Simulation summary

Mg4In2N in I41/amd, (110) surface, 4.6 Å film
functional: r²SCAN
avg. NN distance r_NN: 2.309 Å
height difference between the highest and lowest nuclei in the film: 3.850 Å
separation of the closest pair of atoms: 1.966 Å

CdAlInO₄ in Imma
functional: HSE
bulk modulus B_0: 164 GPa

Rb₂PdSSe in Cmc2₁
functional: r2SCAN+D3(BJ)-ATM
m_e*: 0.76 mₑ

CoNiCu₂ in P3m1, neutral vacancy on the Ni sublattice, 36-atom cell
functional: GGA-PBEsol
remark: doubtful
M_tot per cell: 19.65 Bohr magnetons

Mg₅Pd₆Sn in P2/m
functional: GGA-PBEsol
formation energy from the elements: -0.70 eV/atom

La2Pd2Cu in Immm, (100) surface, 4.5 Å film
functional: HISS+SOC
calculated band gap E_g: 0.00 eV

In5GaP5As in Pmm2, neutral In vacancy (site 5 of 5), 24-atom cell
functional: r²SCAN
mean outward relaxation of the nearest neighbours around the defect: -0.502 Å
maximum atomic displacement in the host lattice: 1.271 Å

rock-salt SnSe in Fm-3m, O substituting for Se, 1 in 27
functional: rev-vdW-DF2
remark: doubtful: the k-points may have missed a band edge, or a crossing of bands
calculated HOMO-LUMO energy gap ΔE_HL: 0.082 eV

Sc6IrCo5 in C2/m
functional: LDA
density of states within about 0.4 eV of the Fermi energy: 0.524 states/eV per atom

CdGa₂Se₂Te₂ in P1, substitutional Pb impurity at the Ga site (site 1 of 2), 10% Pb
functional: r²SCAN
M_tot per cell: 1 Bohr magnetons
maximum site-projected spin moment: 0.144 Bohr magnetons

Sc₂CoSiGe in C2/m
functional: HISS
density of states within about 0.4 eV of the Fermi energy: 0.389 states/eV per atom

ZrRhPdAl in I4̄m2, neutral Pd antisite on the Rh site, 32-atom cell
functional: GGA-PBEsol
remark: doubtful: the average over energy may be far from the value at the Fermi level itself, and can even change the other way
density of states within about 0.4 eV of the Fermi energy: 0.631 states/eV per atom